Simulation summary

bismuth indium sulfide (BiInS3) (P21/m, monoclinic), absolute temperature 300 K by r2SCAN+rVV10 => κL ∥ a (within one 100 nm grain) 0.89 W/m·K, lattice thermal conductivity along the b axis within a single 100 nm grain 2.0 W/m·K, c-axis κph within one 100 nm crystallite 1.1 W/m·K
α-FeSO4 (Cmcm), at 300 K by r2SCAN+U => κL ∥ a (within one 100 nm grain) 5.5 W/m·K, lattice thermal conductivity along the b axis within a single 100 nm grain 3.5 W/m·K, c-axis κph within one 100 nm crystallite 4.1 W/m·K
CaY2ZrO6 (R3), at 300 K by r²SCAN => κL ∥ a (within one 100 nm grain) 5.3 W/m·K, lattice thermal conductivity along the b axis within a single 100 nm grain 5.3 W/m·K, c-axis κph within one 100 nm crystallite 4.6 W/m·K
magnesium manganese selenide (Mg3MnSe4) (Pmn21, orthorhombic), absolute temperature 300 K by r2SCAN+rVV10 => κL ∥ a (within one 100 nm grain) 5.8 W/m·K, lattice thermal conductivity along the b axis within a single 100 nm grain 5.7 W/m·K, c-axis κph within one 100 nm crystallite 6.7 W/m·K
Mg2FeTeO6 (P1), at 600 K by r2SCAN+U => κL ∥ a (within one 100 nm grain) 3.3 W/m·K, lattice thermal conductivity along the b axis within a single 100 nm grain 3.1 W/m·K, c-axis κph within one 100 nm crystallite 3.0 W/m·K
chromium rhenium oxide (Cr2ReO6) (P42/mnm, tetragonal), absolute temperature 600 K by r2SCAN+U => κL ∥ a (within one 100 nm grain) 8.8 W/m·K, lattice thermal conductivity along the b axis within a single 100 nm grain 8.8 W/m·K, c-axis κph within one 100 nm crystallite 9.8 W/m·K
double perovskite Sr2CoUO6, absolute temperature 300 K by r2SCAN+U => κL ∥ a (within one 100 nm grain) 2.5 W/m·K, lattice thermal conductivity along the b axis within a single 100 nm grain 2.3 W/m·K, c-axis κph within one 100 nm crystallite 2.5 W/m·K
ordered In0.5Al0.5N (I-42d, tetragonal), absolute temperature 600 K by r²SCAN => κL ∥ a (within one 100 nm grain) 9.6 W/m·K, lattice thermal conductivity along the b axis within a single 100 nm grain 9.6 W/m·K, c-axis κph within one 100 nm crystallite 9.0 W/m·K
orthorhombic MgB12C2, absolute temperature 600 K by r²SCAN => κL ∥ a (within one 100 nm grain) 14 W/m·K, lattice thermal conductivity along the b axis within a single 100 nm grain 8.2 W/m·K, c-axis κph within one 100 nm crystallite 14 W/m·K
LiGaGeO4 (R-3, rhombohedral), absolute temperature 300 K by r²SCAN => κL ∥ a (within one 100 nm grain) 3.4 W/m·K, lattice thermal conductivity along the b axis within a single 100 nm grain 3.4 W/m·K, c-axis κph within one 100 nm crystallite 4.9 W/m·K
indium aluminum chromium fluoride (InAlCrF6) (C2, monoclinic), absolute temperature 300 K by r2SCAN+U => κL ∥ a (within one 100 nm grain) 0.95 W/m·K, lattice thermal conductivity along the b axis within a single 100 nm grain 1.0 W/m·K, c-axis κph within one 100 nm crystallite 0.45 W/m·K
Li3LaAs2 (P-3m1), at 600 K by r²SCAN => κL ∥ a (within one 100 nm grain) 1.5 W/m·K, lattice thermal conductivity along the b axis within a single 100 nm grain 1.5 W/m·K, c-axis κph within one 100 nm crystallite 1.2 W/m·K
GdVO4 (I41/a), at 300 K by r²SCAN => κL ∥ a (within one 100 nm grain) 4.7 W/m·K, lattice thermal conductivity along the b axis within a single 100 nm grain 4.7 W/m·K, c-axis κph within one 100 nm crystallite 3.7 W/m·K
BeSe (P42/mnm), at 600 K by r²SCAN => κL ∥ a (within one 100 nm grain) 9.1 W/m·K, lattice thermal conductivity along the b axis within a single 100 nm grain 9.1 W/m·K, c-axis κph within one 100 nm crystallite 16 W/m·K
AlGeSe (R-3m), at 600 K by r2SCAN+rVV10 => κL ∥ a (within one 100 nm grain) 8.3 W/m·K, lattice thermal conductivity along the b axis within a single 100 nm grain 8.3 W/m·K, c-axis κph within one 100 nm crystallite 0.60 W/m·K
AcOBr (P4/nmm), at 600 K by r²SCAN => κL ∥ a (within one 100 nm grain) 2.7 W/m·K, lattice thermal conductivity along the b axis within a single 100 nm grain 2.7 W/m·K, c-axis κph within one 100 nm crystallite 0.64 W/m·K